Calculated properties

r2SCAN gives hafnium nickel silicide (Hf₂NiSi₃) [Fmmm] an E_f of -0.7 eV atom⁻¹.
AM05 gives lithium barium bismuth iodide (LiBaBiI₆) [P312] (remark: doubtful: it includes the strain energy of another functional's geometry) an E_f of -1.1 eV atom⁻¹.
LDA predicts that BaAgBi [P-6m2] (remark: doubtful: it includes the strain energy of another functional's geometry) has an E_f of -0.6 eV atom⁻¹.
SevenNet-0 (machine-learned potential) gives RuFeP4 [P2/m] an E_f of -0.6 eV atom⁻¹.
r2SCAN+SOC gives Sc₃Zn₂Ga intermetallic [P4/mmm] an E_f of -0.5 eV atom⁻¹.
PET-MAD-S 1.6 (machine-learned potential) gives ScAu2Si [Cmcm] an E_f of -0.6 eV atom⁻¹.
r2SCAN+D3(BJ) predicts that Bi₃Sb₃S₂Te₇ [P1] has an E_f of -0.2 eV atom⁻¹.
MACE-MPA-0 (machine-learned potential) predicts that A15 SnTa₃ has an E_f of -0.1 eV atom⁻¹.
r2SCAN predicts that Ti₅AlPb₂ intermetallic [I4/mcm] has an E_f of -0.2 eV atom⁻¹.
r2SCAN gives cobalt boride (Co₃B) [I-42m] an E_f of -0.1 eV atom⁻¹.
MACE-MPA-0 (machine-learned potential) predicts that ScTaN2O [Ima2] (remark: doubtful) has an E_f of -1.9 eV atom⁻¹.
r2SCAN predicts that Li3TaNb2Co3Al3 [Imm2] has an E_f of -0.3 eV atom⁻¹.
PBEsol predicts that Sr₄ZnIn₃ intermetallic [P4/mmm] has an E_f of -0.4 eV atom⁻¹.
r2SCAN+D4 gives Al₄Te₃S₃ [Cm] (remark: doubtful: it includes the strain energy of another functional's geometry) an E_f of -0.9 eV atom⁻¹.
r2SCAN gives cadmium zinc tungsten oxide (Cd₂ZnWO₆) [P2₁/c] an E_f of -1.8 eV atom⁻¹.
PET-MAD-S 1.6+D3(BJ) (machine-learned potential) predicts that gallium aluminum phosphide (Ga₃Al₂P₅) [Imm2] has an E_f of -0.6 eV atom⁻¹.
r2SCAN gives MgLaZn₂In intermetallic [I-4m2] an E_f of -0.4 eV atom⁻¹.
r2SCAN+D3(BJ) gives a 2D slab of molybdenum rhenium sulfide (MoReS₄) [C2/m] (1 ML) an E_f of -0.7 eV atom⁻¹.
PBEsol gives AuCu₅ intermetallic [Cmmm] an E_f of 0.0 eV atom⁻¹.
r2SCAN predicts that La3YTe4O4 [C2] has an E_f of -2.6 eV atom⁻¹.
BLYP predicts that BiTaO4 [P-1] (remark: doubtful: it includes the strain energy of another functional's geometry) has an E_f of -2.3 eV atom⁻¹.
r2SCAN predicts that Al₃GaSbPAs₂ [Amm2] has an E_f of -0.5 eV atom⁻¹.
PET-MAD-S 1.6 (machine-learned potential) gives Ta2W3C5 [P-6m2] an E_f of -0.3 eV atom⁻¹.
r2SCAN+rVV10 predicts that MnAgZn [P4/nmm] (remark: doubtful: a missing or small moment may come from starting with too little spin, or none) has an E_f of 0.1 eV atom⁻¹.
PET-OMAD-S+D3(BJ) (machine-learned potential) gives Sn₂AuAg₃S₄Te₂ [P1] an E_f of -0.1 eV atom⁻¹.
PET-OMat-S+D3(BJ) (machine-learned potential) gives aluminum indium bromide (AlIn₃Br₁₂) [C2] an E_f of -1.2 eV atom⁻¹.
PBEsol predicts that scandium uranium cobalt germanide (ScU₃Co₆Ge₂) [P3m1] has an E_f of -0.4 eV atom⁻¹.
PET-OMat-S (machine-learned potential) gives La₅In₃ intermetallic [I4/mcm] an E_f of -0.4 eV atom⁻¹.
MACE-MPA-0 (machine-learned potential) predicts that FeCoSi [Pnma] has an E_f of -0.4 eV atom⁻¹.
BLYP predicts that Co₆NiAgCu₄ intermetallic [Cm] (remark: doubtful: it includes the strain energy of another functional's geometry) has an E_f of 0.2 eV atom⁻¹.
HSE06 predicts that AgCuSc₂Sr₂Te₆ [Amm2] has an E_f of -1.3 eV atom⁻¹.
PBEsol predicts that Ga4Al2AsSb5 [C2] has an E_f of -0.1 eV atom⁻¹.